DFT results

C8H10Cl2MnN4O2 (space group No. 15) | r²SCAN+rVV10 | elastic constant (C44) 4.1 GPa | elastic constant (C55) 9.7 GPa | elastic constant (C66) 5.8 GPa | elastic constant (C15) -1.6 GPa | elastic constant (C25) -2.6 GPa | elastic constant (C35) 0.1 GPa
Mo5CrSi2 (space group No. 115) | r2SCAN meta-GGA | absorption of a small sphere in water (400 to 700 nm) 8.7 μm²/μm³ | absorption of a small sphere in water (700 to 1350 nm) 3.8 μm²/μm³